First-principles data

SnGe8Si3 (P3m1), P substituting for Ge (site 1 of 8), 1 in 32; LDA; calculated occupied-unoccupied gap: 0.000 eV
monoclinic Y₃Sc₂AlN₆ (Cm, no. 8), substitutional P impurity at the N site (next to 2 Al and 4 Y), 16.7% P; TASK; calculated occupied-unoccupied gap: 0.000 eV
monoclinic BiSb₃Te₃ (C2/m, no. 12), substitutional Cl impurity at the Te site (next to 3 Bi and 3 Sb), 1 in 18; HSE06+D3(BJ); calculated occupied-unoccupied gap: 0.000 eV
Pb5HgTe6 (C2/m), neutral Te vacancy (site 2 of 2), 36-atom cell; HSE06; calculated occupied-unoccupied gap: 0.000 eV
In2Ga5Sb7 (P1), neutral Ga-on-In antisite (site 1 of 2), 28-atom cell; BEEF-vdW; calculated occupied-unoccupied gap: 0.034 eV
orthorhombic CsNa₂Bi (Pmmn, no. 59), substitutional Ge impurity at the Bi site, 25% Ge; r²SCAN; calculated occupied-unoccupied gap: 0.000 eV
orthorhombic HfPdSi (Pnma, no. 62), substitutional In impurity at the Si site, 1 in 8; HSE06; calculated occupied-unoccupied gap: 0.000 eV
hafnon (hafnium silicate), substitutional Re impurity at the Hf site, 1 in 8; HSE06; calculated occupied-unoccupied gap: 2.288 eV; total magnetization of the cell: 1 Bohr magnetons; largest local magnetic moment (spin contribution): 0.612 Bohr magnetons
tetragonal aluminum monoxycarbide (P4̄m2, no. 115), substitutional Ge impurity at the C site, 1 in 8; PBEsol; calculated occupied-unoccupied gap: 0.172 eV
Cs3KAu2P2 (Pm), neutral Au-on-K antisite, 32-atom cell; r²SCAN0; calculated occupied-unoccupied gap: 1.006 eV
triclinic Cs₄FeO₃ (P1̄, no. 2), neutral native O interstitial, 32-atom cell; HSE06; calculated occupied-unoccupied gap: 1.636 eV; total magnetization of the cell: 16 Bohr magnetons; largest local magnetic moment (spin contribution): 4.010 Bohr magnetons
24R-silicon carbide (R3m, no. 160), substitutional Se impurity at the C site (site 7 of 8), 12.5% Se; HSE06; calculated occupied-unoccupied gap: 0.000 eV
PbSnSTe (P-1); r²SCAN; calculated occupied-unoccupied gap: 0.020 eV
orthorhombic In₄Al₃As₄Sb₃ (Imm2, no. 44), neutral Al vacancy (site 1 of 3), 28-atom cell; PBEsol; calculated occupied-unoccupied gap: 0.000 eV
tetragonal CdZnSn₂As₄ (I4̄, no. 82), neutral Sn antisite on the As site, 40-atom cell; PBEsol; calculated occupied-unoccupied gap: 0.000 eV
monoclinic In₄Al₃As₆Sb (Cm, no. 8), neutral As vacancy (site 3 of 6), 42-atom cell; N12-SX (remark: doubtful: the moment doesn't fit the electron count, so bands are partly filled on this k-mesh); calculated occupied-unoccupied gap: 0.000 eV; total magnetization of the cell: 0.500 Bohr magnetons; largest local magnetic moment (spin contribution): 0.087 Bohr magnetons